Q: What does r2SCAN meta-GGA give for SmPO4 [P6422]?
A: The electron–LO-phonon coupling constant α_e is 3.19, the E_b (electron polaron) is 198 meV, the electron polaron mass is 1.5 m0, the dimensionless Fröhlich hole–phonon coupling constant is 7.05 and the average energy of the polar longitudinal-optic modes is 59 meV.